First-principles data

According to PET-MAD-S 1.6 (machine-learned potential), WMoN2 (P3m1) has a shear modulus (VRH average) of 65.13 GPa, a Hill Young's modulus EH of 179.3 GPa, an elastic stiffness c11 of 311.9 GPa, an elastic stiffness c12 of 124.7 GPa, an elastic stiffness c13 of 258.9 GPa and an elastic stiffness c33 of 544.0 GPa.
According to PET-OMat-S (machine-learned potential), Co₅Pt (P2/m, no. 10) has a shear modulus (VRH average) of 94.78 GPa, a Hill Young's modulus EH of 239.6 GPa, a Poisson's ratio (Voigt–Reuss–Hill average) of 0.264, a longitudinal acoustic velocity (polycrystalline average) of 5.080 km/s, a polycrystalline transverse sound velocity of 2.876 km/s and a θD^el of 417.9 K.
At the EAM (force field) level, MoW₃Pt₆Au₆ (I4mm, no. 107) shows a shear modulus (VRH average) of 29.34 GPa, a Hill Young's modulus EH of 83.59 GPa and a Γ-point frequency of the computational cell's topmost phonon branch of 153.7 1/cm.
According to AM05, boron antimonide (F4̄3m, no. 216) has a shear modulus (VRH average) of 86.52 GPa, a Hill Young's modulus EH of 203.7 GPa, an elastic stiffness c11 of 192.7 GPa, an elastic stiffness c12 of 61.48 GPa, an elastic stiffness c44 of 104.2 GPa and a Poisson's ratio (Voigt–Reuss–Hill average) of 0.177.